First-principles data

| crystal | space group | case | functional | remark | mean electron effective mass [m_e] | experimental value |
|---|---|---|---|---|---|---|
| Al3Ga2ScN6 | P3m1, #156 | - | r²SCAN | - | 1.02 | - |
| SnPbCs2I6 | Pmc21, #26 | - | LDA | - | 0.46 | - |
| GeSiO4 | Pmn21, #31 | +4.5% shear strain between [001] and [100] | PBEsol | - | 0.37 | - |
| Sr2ZrSnO6 | I4/m | - | r²SCAN | - | 0.54 | - |
| GaAl5N6 | P4/mmm, #123 | on the lattice of Al5InN6 | LDA | - | 0.46 | - |
| SnGeHf2O6 | - | isolated sheet, +1.5% biaxial strain in its plane | SCAN | - | 1.07 | - |
| MoSeTe | P-6m2, #187 | +2.25% biaxial strain in the (0001) plane | r²SCAN | doubtful: the gap is so narrow that the bands may be inverted | 0.65 | - |
| TiZrPb2O6 | P4/mmm, #123 | - | PBE | doubtful: the differences between the cells may be largely numerical noise or rounding | 0.80 | - |
| Al2SeS | P-6m2, #187 | - | r2SCAN+rVV10 | - | 0.51 | - |
| PbSi2N4 | I-42d, #122 | - | PBEsol | - | 0.27 | - |
| wurtzite BN | - | +3% uniaxial strain along [0001], other dimensions held | non-SCC DFTB (tight binding) | - | 0.55 | - |
| 24R-ZnS | - | +3% biaxial strain in the (11-20) plane, other dimensions held | PBE | - | 0.16 | unstrained ZnS (phase not stated): electron mass = 0.28 m_e (300 K) |
| Al8Te4Se3S | P3m1 | -3.6% biaxial strain in the (0001) plane, other dimensions held | PBE+D3(BJ) | doubtful | 0.59 | - |
| Be2LuN2Cl | P-6m2 | - | RPBE | - | 0.92 | - |
| CdAl2SiO6 | P-3m1 | - | rSCAN | - | 0.41 | - |
| SnSi3O8 | C2, #5 | - | LDA+U | - | 0.64 | - |
| InAg3S2 | Ibam, #72 | - | PBEsol | doubtful | 0.26 | - |
| A-type Y2O3 | P-3m1 | at 10 GPa | PBE+SOC | - | 0.82 | - |
| SnBaGe3O9 | P-6c2, #188 | - | PBEsol | - | 0.37 | - |
| HfSiC2 | R3m, #160 | - | SCAN | doubtful | 0.59 | - |
| TiSc2PbO6 | R32, #155 | at 6 GPa | LDA | - | 1.81 | - |
| wurtzite CdSe | - | +2.4% biaxial strain in the (0001) plane | PBE+D3(BJ) | - | 0.06 | unstrained CdSe (P63mc): electron mass = 0.13 m_e (mean value) |
| In2GaAl2Sb5 | Cm | -4.5% biaxial strain in the (001) plane, other dimensions held | PBEsol | - | 0.15 | - |
| Ba2TiZrO6 | P4/mmm | -2% uniaxial strain along [100] | r²SCAN | - | 0.65 | - |
| Si2GeO6 | C222, #21 | at 10 GPa | r²SCAN | - | 0.55 | - |
| In2Ga2SSe3 | P3m1 | - | PBEsol+D3(BJ) | - | 0.09 | - |
| Zn2CdSnO4 | Pm, #6 | - | PBE | - | 0.67 | - |
| Cs2PNO6 | Pm, #6 | - | PBEsol | - | 1.03 | - |
| WSSe | P-3m1, #164 | +1% uniaxial strain along [11-20] | LDA | doubtful | 0.50 | - |
| GeSi5 | Pmma, #51 | - | GFN1-xTB (tight binding) | - | 0.35 | - |
| AlGa5N6 | P3m1, #156 | +1% uniaxial strain along [11-20] | PBEsol | - | 0.19 | - |
| Sr6Li2SbAsO12 | R-3, #148 | -1.6% biaxial strain in the (11-20) plane | PBEsol | - | 0.44 | - |